formula & space group & system & method & remark & result \\
\hline
orthorhombic MnGa$_2$BiO$_8$ & Cmmm & - & DFT-PBEsol & without LO-TO splitting & ω$_{max}$(Γ) 728 cm-1 \\
trigonal Ga$_2$Al$_4$AsBi$_5$ & P3m1 & constrained to the Ga$_2$Al$_4$AsSb$_5$ lattice & DFT-PBEsol & - & theoretical band gap 0.00 eV \\
rock-salt TlCl & - & -1% equibiaxial strain in (110) & DFT-HSE06 & - & lowest ω$_{opt}$(Γ) (< 0 if imaginary) 62.38 cm-1 \\
Ba2IrO4 & I4/mmm & -0.8% biaxial strain in the (100) plane & PET-MAD-S 1.6 (machine-learned potential) & - & strain energy 1.043 meV per atom; average in-plane normal stress (+ tensile, − compressive) -1.349 GPa \\
hexagonal RbKNaSb & P6$_3$mc & - & DFT-HSE06 & - & mean atomic volume 39.9 Å³/atom \\
orthorhombic Nb$_2$WMo$_4$ & Fmm2 & uniaxial strain ∥ [010]: +1.2% & DFT-PBEsol & - & mean atomic volume 16.0 Å³/atom \\
orthorhombic GaAl$_4$PAs$_4$ & Imm2 & - & DFT-PBEsol & - & speed of sound (shear waves, polycrystal) 3.308 km/s; elastic-constant Debye temperature T$_D$ 388.8 K; directionally averaged hole effective mass (harmonic mean) 0.236 mₑ \\
cubic UNi$_4$Sn & F-43m & - & DFT-r2SCAN & - & theoretical band gap 0.00 eV \\